Calculated properties

Calculations on an O atom (bonded to 2 In and 1 Ga; 3.45 Å from the defect) at interstitial H (charge +1; as a hydroxyl; nearest metals Zn at 2.4 Å, In at 2.5 Å, In at 2.8 Å, In at 3.0 Å and In at 3.1 Å) in non-crystalline In–Ga–Zn oxide with [In]:[Ga]:[Zn] = 5:1:3 with HSE06 on r²SCAN geometries (remark: such values missed their lab check; a learned potential made the glass) yield a quadrupole coupling C_Q of ¹⁷O of 6.00 MHz.
With HSE06 on r²SCAN geometries, we obtain for an O atom (bonded to 3 In and 1 Zn; 3.97 Å from the defect) at an O vacancy holding one H (charge -1; as H on metal; the missing O was bonded to 2 In and 2 Zn; nearest metals Zn at 1.8 Å, In at 2.0 Å, In at 2.3 Å, Zn at 2.4 Å and Zn at 3.3 Å) in amorphous In-Zn-O with In:Zn = 1:3 (remark: such values missed their lab check; a learned potential made the glass; it may ionize in a larger cell; metals trap two of the electrons, and in HSE06 such forms are almost never as stable as charge +1) a quadrupole coupling C_Q of ¹⁷O of 1.80 MHz.
Calculations on an O atom (bonded to 4 In; 3.27 Å from the defect) at interstitial H (charge -1; as a hydroxyl; nearest metals In at 2.6 Å, In at 2.6 Å, In at 2.6 Å, In at 2.7 Å and In at 3.4 Å) in non-crystalline In–Ga–Zn oxide with [In]:[Ga]:[Zn] = 10:1:1 with r2SCAN (remark: such values missed their lab check; a learned potential made the glass; it may ionize in a larger cell; metals trap two of the electrons, and in HSE06 such forms are almost never as stable as charge +1; the sign means little, as η is near 1) yield a quadrupole coupling C_Q of ¹⁷O of 2.47 MHz and a field-gradient asymmetry η of 0.90.
Calculations on an O atom (bonded to 2 In and 1 Ga; to 2 In and 2 Ga without the defect; 3.84 Å from the defect) at interstitial H (charge -1; as H on metal; nearest metals Zn at 1.6 Å, Zn at 1.7 Å, Ga at 3.0 Å, In at 3.1 Å and Zn at 3.1 Å) in low-density amorphous InGaZnO4 (5.24 g/cm³) with HSE06 on r²SCAN geometries (remark: such values missed their lab check; a learned potential made the glass; usually not the lowest form at this charge; includes a lasting rearrangement of the glass) yield a quadrupole coupling C_Q of ¹⁷O of -2.72 MHz.